At the ωB97M-V/SMD//B3LYP-D4 level, the reaction of F⁻ with the SiGe oxide cluster model Ge(OH)2F-OSiH3 that breaks the Ge–O bond in aqueous solution (3 further explicit waters, etchant at 1 mol/L, associative path) (remark: this method missed its lab check) shows a ΔE_elec of the reactant complex vs. separated reactants of -65.0 kJ mol⁻¹, a TS1 electronic energy relative to the free reactants (Ge-F bond forms) of -58.8 kJ mol⁻¹, an electronic energy of INT1 (adduct) relative to the isolated reactants of -108.1 kJ mol⁻¹, an electronic energy change from the separated reactants to the second transition state, in which a new Ge–O bond is formed of -81.5 kJ mol⁻¹, an INT2 (adduct) electronic energy relative to infinitely separated reactants of -89.3 kJ mol⁻¹ and an electronic energy of the third transition state (2 hydrogen transfers) with respect to the isolated reactants of -50.1 kJ mol⁻¹. According to DD-r2SCAN, a vacancy of O next to interstitial H in bixbyite In2O3 (space group Ia-3) (net spin 1 μB at charge +2 and 0 μB at charge +1, in a metastable form at charge +2) (remark: one charge is never the lowest (negative U); the pair isn't bound at some charges) has a double donor level (+/2+) above Ev of 1.96 eV and a double donor level (+/2+) below Ec of 1.56 eV. At the ωB97M-V/SMD//B3LYP-D4 level, the aqueous cleavage of the Si-O bond of Si(CH3)3-OSi(OH)3 (a cluster model of a silylated oxide or low-k film) by HF (3 further explicit waters, etchant at 1 mol/L, associative path) (remark: this method missed its lab check) shows a gas-phase electronic contribution to the activation free energy at 25 °C of 61.1 kJ mol⁻¹, a continuum solvation term of the activation Gibbs energy ΔG‡ at 25 °C of -23.3 kJ mol⁻¹, a zero-point vibrational energy (ZPVE) contribution to the Gibbs energy of activation at 25 °C of 17.2 kJ mol⁻¹, a thermal contribution to the activation enthalpy (excluding zero-point energy) at 25 °C of -2.9 kJ mol⁻¹ and a −TΔS‡ at 25 °C of 60.2 kJ mol⁻¹. At the r2SCAN-D4//ωB97X-D3(BJ) level, the gas-phase dissociative electron attachment e⁻ + P(iPr)Cl2 → PCl2 + iPr⁻ (remark: not checked against measurements) shows a 0 K thermochemical threshold energy of 2.89 eV.